Calculated properties

We ran HSE06 on r2SCAN geometries on an O atom (bonded to 2 In and 1 Ga at 1.83 to 2.11 Å) in a-InGaZnO (In:Ga:Zn = 3:1:2) (pristine structure from quench run 5) (remark: such values missed their lab check; a learned potential made the glass) and found that its ¹⁷O quadrupole coupling constant (C_Q) is 4.87 MHz.